Simulation summary

compound & symmetry & system & theory & remark & result \\
\hline
Y2CoCu & P4/mmm & - & SevenNet-l3i5 (machine-learned potential) & not the ground state & lowest optical phonon at the zone centre (negative if imaginary) 67.19 cm⁻¹ \\
Sb4MnSe8 & R-3m & +2.4% biaxial (0001) strain at constant perpendicular cell length & HSE06 & - & calculated band gap 0.00 eV \\